Simulation summary

transition-state theory on rev-vdW-DF2//r2SCAN+rVV10 gives the reaction O-H* + RuCp2 → O-Ru(C5H5)* + CpH (RuCp2 = bis(cyclopentadienyl)ruthenium) at a full inhibitor layer of bis(dimethylamino)dimethylsilane (bound by SiMe2(NMe2)2 + H* → SiC4H12N* + C2H7N; 2.1 per nm²) on amorphous SiO2 film surface with an areal OH density of 4.1/nm² (1.45 nm² cell, gas at 10 Pa) (remark: not checked against measurements; an unconfirmed saddle; one patch of a glass that a learned potential made; the separated products may be too high; the slab has a lower form; with estimated vibrations) a base-10 logarithm of the per-site net rate in s⁻¹ at 150 °C, assuming no competing reactions of -22.5, a base-10 logarithm of the per-site net rate in s⁻¹ at 250 °C, assuming no competing reactions of -18.1 and a base-10 logarithm of the per-site net rate in s⁻¹ at 350 °C, assuming no competing reactions of -15.3.
transition-state theory on optB88-vdW//r2SCAN+rVV10 predicts that the reaction C6H5S* + H2 → PhSH + H* at a full inhibitor layer of benzenethiol (bound by PhSH + NH2* → C6H5S* + NH3; 3.4 per nm²) on amorphous Si3N4 with 4.3×10¹⁴ cm⁻² NH2 and 4.3×10¹⁴ cm⁻² NH (1.16 nm² cell, gas at 10 Pa) (remark: r2SCAN+rVV10 missed its lab check on layers' densities and losses; its edge-sharing tetrahedra may be unusually reactive; one patch of a glass that a learned potential made; the loss may only thin the layer; the slab has a lower form) has a base-10 logarithm of the per-site net rate in s⁻¹ at 150 °C, assuming no competing reactions of -22.6, a base-10 logarithm of the per-site net rate in s⁻¹ at 250 °C, assuming no competing reactions of -17.7, a base-10 logarithm of the per-site net rate in s⁻¹ at 350 °C, assuming no competing reactions of -14.4 and a base-10 logarithm of the per-site net rate in s⁻¹ at 450 °C, assuming no competing reactions of -12.0.